First-principles data

| crystal | symmetry | method | volume [Å³/atom] |
|---|---|---|---|
| tungsten sulfoselenide | P63mc | HSE06+D3 | 18 |
| Lu2BiGa3Mo2O12 | I41/acd | r2SCAN+U | 12 |
| LiZn3 | P63/mmc | DFT-r2SCAN | 14 |
| Ga6N5 | P3m1 | DFT-r2SCAN | 12 |
| Be4SiO3N2 | I-4m2 | DFT-HSE06 | 7 |
| Hf3SiN | Cmcm | DFT-r2SCAN | 16 |
| Mg3HgPo4 | P-43m | r2SCAN+rVV10 | 37 |
| BaSnGe | Pnma | DFT-r2SCAN | 35 |